Computed values

- InGaZnO₄ (amorphous, low density, 4.75 g/cm³), O atom (bonded to 2 In and 1 Ga; 2.64 Å from the defect) at interstitial H (charge -1; as H on metal; nearest metals Zn at 1.7 Å, In at 2.1 Å, Zn at 2.9 Å, In at 2.9 Å and Ga at 3.3 Å): LAK on r²SCAN geometries (remark: such values missed their lab check; a learned potential made the glass; usually not the lowest form at this charge) C_Q(¹⁷O) 4.83 MHz